crystal & symmetry & case & theory & remark & result \\
\hline
rhombohedral SrAgCu$_2$(11-20) surface & R3m & 6.4 Å film & r²SCAN & - & vacuum work function 3.51 eV \\
tetragonal In$_4$GaAs$_5$(100) surface & I-4 & 14.2 Å film & MS0 & doubtful: it includes the strain energy of another functional's geometry & surface energy 0.83 J m⁻² \\
rhombohedral Cd$_5$ZnS$_5$Se & R3 & - & DD-r2SCANH & - & calculated widest DOS gap near the Fermi level E$_F$ 2.490 eV; calculated energy of the lowest unoccupied state relative to the highest occupied state 2.490 eV \\
rhombohedral Zr$_2$Nb$_2$C$_3$ & R3m & neutral Nb vacancy (VNb) (3-fold site), 28-atom cell & PBEsol & - & electronic DOS in a window of about ±0.4 eV centered on the Fermi energy 0.440 states/eV per atom \\
trigonal Hf$_2$VN$_3$ & P-3m1 & neutral vanadium vacancy (Vac$_\text{V}$), 24-atom cell & PBEsol+DMFT & - & maximum dynamically screened moment of a d shell in the paramagnetic state 1.812 μ_B; instantaneous d-shell moment (maximum over sites) 2.344 μ_B \\
Ti6CuZn & P4/mmm & - & r²SCAN & - & electronic DOS in a window of about ±0.4 eV centered on the Fermi energy 1.260 states/eV per atom \\
monoclinic SnZnS$_2$ & Cm & 2D slab, 3 layers & r2SCAN+D3(BJ)-ATM+SOC & - & cleaving energy 0.38 J m⁻² \\
rhombohedral CdZn$_3$Sn$_2$O$_8$ & R-3m & neutral Cd-on-Sn antisite defect (CdSn), 28-atom cell & PBEsol & - & calculated energy of the lowest unoccupied state relative to the highest occupied state 0.000 eV \\
Mg3Y3Cu2Ga & P-62m & (10-10) surface, 19.3 Å film & r2SCAN+D3(BJ)-ATM & - & vacuum work function 3.19 eV \\
tetragonal Ce$_2$Pt$_2$In & P4/mbm & - & r²SCAN & doubtful: the average over energy may be far from the value at the Fermi level itself, and can even change the other way & electronic DOS in a window of about ±0.4 eV centered on the Fermi energy 2.724 states/eV per atom \\
hexagonal gallium(III) sulfide & - & Cu-for-Ga substitution (CuGa) (site 1 of 2), 1 in 12 & r²SCAN & - & substitution energy 2.36 eV \\
tetragonal PtCo$_2$CuAl$_4$ & I4/mmm & - & PBEsol & - & electronic DOS in a window of about ±0.4 eV centered on the Fermi energy 0.482 states/eV per atom; spin polarization near the Fermi level -11.86 %; maximum local spin moment 0.594 μ_B \\
trigonal Mg$_3$Y$_3$IrCuZn & P3 & - & r²SCAN & - & a 7.576 Å; cell length c 3.914 Å \\
monoclinic Ni$_2$Cu$_3$Al$_5$ & Cm & - & r²SCAN & - & a 11.81 Å; cell length b 4.000 Å; cell length c 6.681 Å; density ρ 5.569 g/cm^3; mean nearest-neighbor separation 2.429 Å; cell angle beta (conventional cell) 123.2 deg \\
BiSbS3 & C2/m & - & HSE06+D3 & - & calculated lowest direct bandgap 1.686 eV \\
tetragonal Mn$_2$IrPtSn$_2$ & P-4m2 & - & TM & doubtful & formation energy referenced to the F-43m phases of MnPtSn and MnIrSn 4.888 meV atom⁻¹ \\
orthorhombic NbW$_2$Mo$_4$(100) surface & Fmmm & 4.7 Å film & PBEsol & - & electronic DOS in a window of about ±0.2 eV centered on the Fermi energy 0.972 states/eV per atom \\
trigonal Ta$_2$TiC$_3$ & P-3m1 & neutral Ta-on-Ti antisite defect (TaTi), 48-atom cell & r²SCAN & - & average outward displacement of the defect's nearest neighbors 0.011 Å; maximum host-atom displacement 0.024 Å \\
hexagonal Sc$_3$RhPd$_2$Ga$_3$ & P-62m & neutral H interstitial (H$_\text{i}$), 27-atom cell & r²SCAN & - & maximum host-atom displacement 0.143 Å \\
orthorhombic Zr$_2$Br$_5$Cl & Amm2 & - & r2SCAN+D3(BJ) & - & a 6.236 Å; cell length b 11.74 Å; cell length c 6.662 Å \\
monoclinic Ca$_3$Ga$_5$ & P2$_1$/m & - & LDA & - & electronic DOS in a window of about ±0.4 eV centered on the Fermi energy 0.331 states/eV per atom \\
rhombohedral Bi$_{10}$Te$_3$ & R-3m & - & LDA & - & electronic DOS in a window of about ±0.4 eV centered on the Fermi energy 0.168 states/eV per atom \\
triclinic Ba$_6$Au$_3$Cu$_9$Zn$_2$As$_{10}$ & P1 & middle pair & SG4 & - & electronic DOS in a window of about ±0.4 eV centered on the Fermi energy 0.293 states/eV per atom \\
CaAgAsO4 & I-4 & K substituting for Ca, 1 in 4 & TPSS & - & M$_{tot}$ per cell 1 μ_B; maximum local spin moment 0.418 μ_B \\